Computed values

Q: What does PBEsol give for Zr4HfAlN6 (C2/m) (remark: without LO-TO splitting)?
A: The highest-frequency Γ mode without LO–TO splitting is 762 cm⁻¹.

Q: What does PET-OMat-S (machine-learned potential) give for Cu2SiSTe2 (I4mm) (remark: without LO-TO splitting)?
A: The highest-frequency Γ mode without LO–TO splitting is 482 cm⁻¹.

Task: estimate the PET-OMat-S (machine-learned potential) result for CoPd2Ni2 (I4mm) (remark: without LO-TO splitting).
Answer: highest-frequency Γ mode without LO–TO splitting 253 cm⁻¹

Q: What does MEAM (force field) give for Fe4CoNi3 (P4mm) (remark: without LO-TO splitting)?
A: The highest-frequency Γ mode without LO–TO splitting is 288 cm⁻¹.

Q: What does PBEsol give for KReF6 (Fm-3m) (remark: without LO-TO splitting)?
A: The highest-frequency Γ mode without LO–TO splitting is 678 cm⁻¹.

Task: estimate the PET-OMAD-S (machine-learned potential) result for PbCd2Se2Te (Immm) (remark: without LO-TO splitting).
Answer: highest-frequency Γ mode without LO–TO splitting 150 cm⁻¹

Task: estimate the MACE-MPA-0 (machine-learned potential) result for MoAu3Te4 (P-43m) (remark: without LO-TO splitting).
Answer: highest-frequency Γ mode without LO–TO splitting 162 cm⁻¹

Q: What does PBEsol give for YRu2Cu3 (P6/mmm) (remark: without LO-TO splitting)?
A: The highest-frequency Γ mode without LO–TO splitting is 305 cm⁻¹.

Q: What does SevenNet-l3i5 (machine-learned potential) give for Sn5C4O (R-3m) (remark: without LO-TO splitting)?
A: The highest-frequency Γ mode without LO–TO splitting is 408 cm⁻¹.

Q: What does PET-OMAD-S (machine-learned potential) give for MgCdZn2S4 (R3m) (remark: without LO-TO splitting)?
A: The highest-frequency Γ mode without LO–TO splitting is 382 cm⁻¹.

Q: What does PBEsol give for Zr3Bi2P (Cmcm) (remark: without LO-TO splitting)?
A: The highest-frequency Γ mode without LO–TO splitting is 312 cm⁻¹.

Task: estimate the AM05 result for RbMgAuTe2 (I-4m2) (remark: without LO-TO splitting).
Answer: highest-frequency Γ mode without LO–TO splitting 255 cm⁻¹

Task: estimate the MACE-MPA-0 (machine-learned potential) result for ordered Mg0.8Hg0.2S (R-3m) (remark: without LO-TO splitting).
Answer: highest-frequency Γ mode without LO–TO splitting 384 cm⁻¹

Q: What does PBEsol give for Sr2SiPtO6 (I4/m) (remark: without LO-TO splitting)?
A: The highest-frequency Γ mode without LO–TO splitting is 770 cm⁻¹.

Q: What does PET-OMat-S+D3(BJ) (machine-learned potential) give for C16H22O8 (P-1) (P = 2 GPa) (remark: without LO-TO splitting)?
A: The highest-frequency Γ mode without LO–TO splitting is 3101 cm⁻¹.

Task: estimate the SevenNet-l3i5 (machine-learned potential) result for Cd7PbS7Se (R3m) (remark: without LO-TO splitting).
Answer: highest-frequency Γ mode without LO–TO splitting 268 cm⁻¹

Task: estimate the MACE-MPA-0 (machine-learned potential) result for Ta4Ir3 (P6/mmm) (remark: without LO-TO splitting).
Answer: highest-frequency Γ mode without LO–TO splitting 246 cm⁻¹

Task: estimate the PBEsol result for NiMo5 (Cmmm) (remark: without LO-TO splitting).
Answer: highest-frequency Γ mode without LO–TO splitting 234 cm⁻¹

Task: estimate the PET-OMat-S (machine-learned potential) result for MnFe3Co2Pd4 (Pmm2) (remark: without LO-TO splitting).
Answer: highest-frequency Γ mode without LO–TO splitting 262 cm⁻¹

Q: What does PBEsol give for LiBGeO4 (I-4) ((110) biaxial strain, ε = +0.5%) (remark: without LO-TO splitting)?
A: The highest-frequency Γ mode without LO–TO splitting is 921 cm⁻¹.

Q: What does PET-OMat-S (machine-learned potential) give for NbRh2Co (Ama2) (remark: without LO-TO splitting)?
A: The highest-frequency Γ mode without LO–TO splitting is 244 cm⁻¹.

Q: What does PET-OMat-S (machine-learned potential) give for InB4N2As3 (R3m) (remark: without LO-TO splitting)?
A: The highest-frequency Γ mode without LO–TO splitting is 974 cm⁻¹.

Task: estimate the r²SCAN+D3(BJ) result for C22H12N2O2S (P-1) (P = 2 GPa) (remark: without LO-TO splitting).
Answer: highest-frequency Γ mode without LO–TO splitting 3280 cm⁻¹

Task: estimate the PBEsol result for WMoAuAl5 (Pmm2) (remark: without LO-TO splitting).
Answer: highest-frequency Γ mode without LO–TO splitting 401 cm⁻¹